Computed values

When the reaction BuSH → SBu* + H* (by S-H scission, opening one of the surface's Si-O bonds; BuSH = butanethiol) on amorphous SiO2 with 4.1 OH per nm² (1.45 nm² cell) is calculated with optB88-vdW//r2SCAN+rVV10 (remark: r2SCAN+rVV10 missed its lab check on barriers; a lower path may exist; one patch of a glass that a learned potential made; the slab has a lower form), the activation barrier (from the adsorbed state) is 1.60 eV and the transition-state energy (relative to the separated reactants) is 0.45 eV.
We ran HSE06-D3(BJ)//r2SCAN+rVV10 on the etch step (*Si)3SiBr + HBr(g) → (*Si)2SiBr2 + *SiH (HBr breaking the Si-Si back bond) on Si(111) terminated with one Br per outermost Si atom (1.15 nm² cell) (remark: r2SCAN+rVV10 missed its lab check on barriers; a lower path may exist) and found that its activation barrier (from the adsorbed state) is 3.91 eV, its transition-state energy (relative to the separated reactants) is 3.69 eV, its reverse barrier is 1.46 eV and its overall barrier (largest rise from any state to a later one) is 3.91 eV.